compound & symmetry & case & experimental value & method & remark & electron effective mass [electron masses] \\
\hline
ordered GaSe$_{0.5}$S$_{0.5}$ & #186 & -1.5% biaxial strain in the (0001) plane, other dimensions held & - & PBE+D3(BJ) & - & 0.45 \\
GaAlAsSb & #160 & - & - & PBEsol & - & 0.08 \\
Ba$_{2}$CaMoO$_{6}$ & #225 & +3% biaxial strain in the (001) plane & - & PBE & - & 0.94 \\
Al$_{2}$AsPO$_{8}$ & #16 & -1.6% biaxial strain in the (100) plane & - & optB88-vdW & - & 0.77 \\
ordered Cd$_{0.875}$Zn$_{0.125}$S & #156 & +1.6% biaxial strain in the (11-20) plane, other dimensions held & - & PBEsol & - & 0.12 \\
ordered W$_{0.5}$Mo$_{0.5}$S$_{2}$ & - & two-dimensional (2D) nanosheet, -0.5% biaxial strain in its plane & - & PBE & - & 0.42 \\
Pb$_{3}$ZrTi$_{2}$O$_{9}$ & #99 & +0.8% uniaxial strain along [001] & - & PBE & - & 1.00 \\
NaLiTa$_{2}$Se$_{6}$ & #146 & - & - & r2SCAN & doubtful & 0.41 \\
ordered Ga$_{0.75}$Al$_{0.25}$P & #38 & at 1.5 GPa & - & LDA & doubtful & 0.42 \\
Li$_{2}$TaNbO$_{6}$ & #12 & - & - & r²SCAN+rVV10 & doubtful & 1.67 \\
InAl$_{2}$N$_{3}$ & #36 & +2% biaxial strain in the (001) plane & - & r2SCAN & - & 0.27 \\
ordered Cd$_{0.5}$Zn$_{0.5}$S & #160 & +2.25% shear strain between [11-20] and [1-100] & - & PBE & doubtful: the differences between the cells may be largely numerical noise or rounding & 0.14 \\
AcBr$_{3}$ & #176 & - & - & rev-vdW-DF2 & - & 0.81 \\
ordered In$_{0.5}$Al$_{0.5}$P & #115 & -3% uniaxial strain along [001], other dimensions held & - & PBEsol & doubtful & 0.32 \\
In2Ga2AlP5 & R3m & -3.6% biaxial strain in the (0001) plane & - & r2SCAN & - & 0.35 \\
Sc$_{2}$Ge$_{2}$Te$_{5}$ & #164 & - & - & rev-vdW-DF2 & - & 0.47 \\
GeSi$_{2}$O$_{6}$ & #5 & -1.6% uniaxial strain along [001] & - & PBE & - & 0.54 \\
Al2AsSb & P3m1 & - & - & r²SCAN+D3(BJ) & - & 0.17 \\
Ba3HfSn2O9 & P4/mmm & at 3 GPa & - & PBEsol & - & 0.26 \\
Sn$_{3}$SSe$_{5}$ & #156 & - & - & LDA & - & 0.26 \\
tetragonal perovskite BaTiO$_{3}$ & - & -0.5% uniaxial strain along [100] & unstrained BaTiO3 (P4mm): electron mass 6.5 m_e & optB86b-vdW & - & 0.63 \\
monoclinic HfO2 & P21/c & - & - & PBEsol & - & 1.26 \\
Sc$_{2}$LuAlO$_{6}$ & #146 & - & - & r2SCAN & doubtful & 3.64 \\
CdAl$_{2}$Se$_{2}$Te$_{2}$ & #1 & - & - & PW91 & - & 0.20 \\
SrBeO2 & Cmcm & - & - & PBE & - & 0.54 \\
CdPTe3 & C2/m & +1.2% biaxial strain in the (001) plane & - & PBE+D3(BJ) & - & 0.34 \\
Ba$_{2}$SrHf$_{3}$O$_{9}$ & #123 & - & - & PBEsol & - & 0.46 \\
Mo4S7Se & Cm & - & - & PBE+D3(BJ) & doubtful & 0.58 \\
ordered WS$_{1.5}$Se$_{0.5}$ & - & two-dimensional (2D) nanosheet, +1% biaxial strain in its plane & - & PBE & - & 0.32 \\
ordered W$_{0.75}$Mo$_{0.25}$Te$_{2}$ & #25 & - & - & rev-vdW-DF2 & doubtful & 0.45 \\
ordered MoS$_{1.5}$Se$_{0.5}$ & - & two-dimensional (2D) nanosheet, -1.5% uniaxial strain along a shortest lattice vector & - & SCAN & - & 0.47 \\
Ca$_{2}$ZrPbO$_{6}$ & #123 & - & - & PBE & - & 0.32 \\